Simulation summary

[r²SCAN] yttrium aluminum garnet (Al5Y3O12), substitutional Se impurity at the O site (SeO): r_min(Se–Al), charge state q = +1 = 2.25 Å, displacement of Se from the lattice site in charge state +1 = 0.45 Å, r_min(Se–Al), charge state q = 0 = 2.19 Å, displacement of Se from the lattice site in charge state 0 = 0.30 Å
[r²SCAN] monoclinic ordered Sc0.125Al0.875N [Cm], substitutional Se impurity at the N site (SeN), ordered alloy, Wyckoff position 2a, coordinated by 4 Al at an average distance of 1.94 Å: r_min(Se–Al), charge state q = +1 = 2.30 Å, displacement of Se from the lattice site in charge state +1 = 0.09 Å, r_min(Se–Al), charge state q = 0 = 2.33 Å, displacement of Se from the lattice site in charge state 0 = 0.12 Å